Calculated properties

| compound | system | theory | remark | initial-state chemical shift of the oxygen 1s binding energy for one atom 3.0 Å from the centre of the defect, referenced to the perfect lattice [eV] | initial-state chemical shift of the oxygen 1s binding energy for one atom 3.5 Å from the centre of the defect, referenced to the perfect lattice [eV] | initial-state chemical shift of the oxygen 1s binding energy for one atom 3.6 Å from the centre of the defect, referenced to the perfect lattice [eV] | initial-state chemical shift of the oxygen 1s binding energy for one atom 3.9 Å from the centre of the defect, referenced to the perfect lattice [eV] | initial-state chemical shift of the oxygen 1s binding energy for one atom 4.0 Å from the centre of the defect, referenced to the perfect lattice [eV] | initial-state chemical shift of the oxygen 1s binding energy for one atom 4.7 Å from the centre of the defect, referenced to the perfect lattice [eV] |
|---|---|---|---|---|---|---|---|---|---|
| baddeleyite-type hafnia | complex of O-site S and Hf-site In, q = +3, 4-fold coordinated O site, host O–Hf bond lengths 2.14–2.25 Å | DFT-r2SCAN | such values missed their lab check | 1.01 | 0.73 | 0.91 | 0.67 | 0.86 | 0.78 |